Simulation summary

CuGaSe2(110) with a RbLuSe2(10-11) overlayer by r2SCAN+rVV10 => work of interfacial separation 0.194 J/m², shortest interatomic distance across the interface 3.36 Å, interfacial dipole energy -0.734 eV
RbSmSe2(0001) with a KF(100) overlayer, coincidence cell 2 by r2SCAN+rVV10 => work of interfacial separation 0.199 J/m², shortest interatomic distance across the interface 2.69 Å, interfacial dipole energy 0.752 eV
Ni3S2(10-11)/ZnAl2O4(100) contact by r2SCAN+rVV10 with HSE06 band edges (remark: this method failed a lab check: a barrier's change between two metals on one substrate) => electron injection barrier 2.28 eV, hole injection barrier 3.76 eV
RhSi(100)/monoclinic HfO2(11-1) contact by r2SCAN+rVV10 with HSE06 band edges (remark: this method failed a lab check: a barrier's change between two metals on one substrate) => electron injection barrier 1.69 eV, hole injection barrier 3.98 eV